Computed values

Within r2SCAN+rVV10, Al2Hf3Ba3N2 (P-4m2) (remark: doubtful: it includes the strain energy of another functional's geometry) is found to have a formation energy of -0.3 eV per atom.
Within LDA, Ni6PtMn (P4/mmm) (remark: doubtful: it includes the strain energy of another functional's geometry) is found to have a formation energy of 0.0 eV per atom.
Within PBE, FeSr2P3 (P2_1/c) is found to have a formation energy of -0.7 eV per atom.
Within PBE, InScYN3 (Cm) (remark: doubtful: it includes the strain energy of another functional's geometry) is found to have a formation energy of -1.1 eV per atom.
Within PBE, WVO5 (Amm2) is found to have a formation energy of -2.2 eV per atom.
Within MACE-MPA-0+D3(BJ) (machine-learned potential), HfSSe (P3m1) (P3m1 configuration, 25% heteroatomic pairs) is found to have a formation energy of -1.5 eV per atom.
Within PBE+U, NiV2O3F3 (Pc) is found to have a formation energy of -2.5 eV per atom.
PtTaTe4 (P2/m) was studied in PBE (remark: doubtful: it includes the strain energy of another functional's geometry), where its formation energy equals -0.2 eV per atom.
ZnMnTe2 (P-4m2) was studied in PBE (remark: not the ground state; doubtful: it includes the strain energy of another functional's geometry), where its formation energy equals -0.3 eV per atom.
Within PET-OMAD-S (machine-learned potential), Ga2AlP3 (Cc) is found to have a formation energy of -0.5 eV per atom.
Within r2SCAN+D3(BJ), WMoSe2Te2 (P-6m2) is found to have a formation energy of -0.4 eV per atom.
In the lab, PbTiO3 (P4mm) shows a formation enthalpy of -1195 kJ/mol (298 K). Within SCAN, cubic lead titanate (Pm-3m) is found to have a formation energy of -2.6 eV per atom.
PtMoTi2Si4 (Pm) was studied in r²SCAN, where its formation energy equals -0.5 eV per atom.
Within PBEsol, Nb2MoN3 (C2/m) is found to have a formation energy of -0.9 eV per atom.
RuMnV2 (P4/mmm) was studied in PBEsol, where its formation energy equals -0.3 eV per atom.
Fe4LuP12 (Im-3) was studied in LDA, where its formation energy equals -0.8 eV per atom.
Sb3Te4 (P6_3/m) was studied in rSCAN (remark: doubtful: it includes the strain energy of another functional's geometry), where its formation energy equals 0.1 eV per atom.
Within PBE, SrGeCO (R3m) is found to have a formation energy of 0.2 eV per atom.
ordered InSe0.75S0.25 (P-6m2) was studied in LDA (remark: doubtful: it includes the strain energy of another functional's geometry), where its formation energy equals -0.5 eV per atom.
Within PBEsol, WMoS4 (P-6m2) (remark: doubtful: it includes the strain energy of another functional's geometry) is found to have a formation energy of -1.0 eV per atom.
Within WC, Pb3ZrTi2O9 (Pmm2) is found to have a formation energy of -2.5 eV per atom.
When CaSi2 (R-3m) is measured, the formation enthalpy is -151 kJ/mol. Within PET-MAD-S 1.6 (machine-learned potential), hR6-calcium disilicide is found to have a formation energy of -0.4 eV per atom.
B2Al2P3As (Amm2) was studied in PBEsol, where its formation energy equals -0.2 eV per atom.
Within PBE+D3(BJ), ordered SnPtS3.5Se0.5 (P3m1) is found to have a formation energy of -0.5 eV per atom.